DFT results

## ZrPtGa₂ [Pnma, no. 62], neutral gallium vacancy (V_Ga) (next to 3 Ga, 2 Pt and 4 Zr), supercell of 32 atoms
PBEsol results
DOS within ~0.4 eV of E_F: 0.369 states/eV per atom

## La₂Au₄CuGa₃ [P4̄m2, no. 115], cadmium atom occupying a gold lattice site (Cd_Au) (site 2 of 3), 1 of 16 replaced
PBEsol results
DOS within ~0.4 eV of E_F: 0.569 states/eV per atom